Q: What does r2SCAN on HSE06 geometries give for a complex of a magnesium-for-boron substitution and a nitrogen vacancy in h-boron nitride [P6_3/mmc] (at the measured lattice, charge -1, spin 1/2, about Cs symmetry, nucleus: Mg with 3 N at 1.91 to 2.34 Å, part of the defect, 2.36 Å from the atom with the most spin) (remark: the isotropic part lacks core polarization)?
A: The ²⁵Mg isotropic hyperfine coupling constant is -26.8 MHz and the ²⁵Mg axial hyperfine parameter b (A∥ = a + 2b) is -1.79 MHz.

Q: What does HSE06-D3(BJ)//r2SCAN+rVV10 give for the etch step (*O)SiCl3 + HF(g) → *OH + SiCl3F(g) (HF breaking the last Si-O back bond; once the site has reacted with 2 HCl) on (101) surface of α-cristobalite SiO2 with 4.9 chlorine atoms per square nanometer (supercell cross-section 1.63 nm²) (remark: r2SCAN+rVV10 missed its lab check on barriers)?
A: The E_a (from the adsorbed state) is 0.88 eV, the TS energy relative to isolated reactants is 0.65 eV, the E_a,rev (from adsorbed products) is 0.99 eV and the effective activation energy E_a,eff (largest rise from any state to any subsequent state, desorption included) is 0.88 eV.